Computed values

compound  system  method  remark  result
thermal ALD recipe for Rh on Rh(111) (Rh(acac)3 dose, purge, HCHO dose, purge)  doses: 10 Pa for 2 s then 100 Pa for 10 s, with 5 s purges, acac: acetylacetonate  a mean-field microkinetic model on optB88-vdW//rev-vdW-DF2 (worse than guessing on published processes)  this model missed its lab check; the model has no sink for the precursor's carbon, so any that stays limits growth; self-limited growth, with solid C favoured  net growth per cycle (GPC) of Rh at 300 °C 0.25 atoms/nm²; net growth per cycle (GPC) of Rh at 400 °C 0.54 atoms/nm²
RhSi thermal ALD recipe (dose 1: Rh(acac)3, dose 2: SiH$_2$Cl$_2$, substrate: Si-terminated MnP-type RhSi(011), cell axes b < a < c)  doses: 10 Pa for 2 s then 100 Pa for 10 s, with 5 s purges, acac: acetylacetonate  a mean-field microkinetic model on optB88-vdW//rev-vdW-DF2 (worse than guessing on published processes)  this model missed its lab check; growth from the precursor alone may be false; the model has no sink for the precursor's carbon, so any that stays limits growth; some by-products' volatility is assumed; self-limited growth  net growth per cycle (GPC) of Rh at 400 °C 3.3 atoms/nm²; net growth per cycle (GPC) of Si at 400 °C 3.4 atoms/nm²